Computed values

LDA predicts that NbIrGe (No. 62) has a net spin moment of 0.00 μB/atom.
HSE06 gives Sn2Nb2O7 (C2/m) a net spin moment of 0.00 μB/atom.
r2SCAN predicts that Mo3Al4Ge2 (C2) has a net spin moment of 0.00 μB/atom.
r2SCAN gives AuBe₈Ge₇As₁₆ (No. 82) a net spin moment of 0.00 μB/atom.
r2SCAN gives Ca₆SiO₈ (No. 225) a net spin moment of 0.00 μB/atom.
HSE06 gives Ba2MgH6 (P-3m1) a net spin moment of 0.00 μB/atom.
r²SCAN+rVV10 predicts that Ag₂HgGeSe₄ (No. 82) has a net spin moment of 0.00 μB/atom.
r2SCAN predicts that KCu4Sb2 (R-3m) has a net spin moment of 0.00 μB/atom.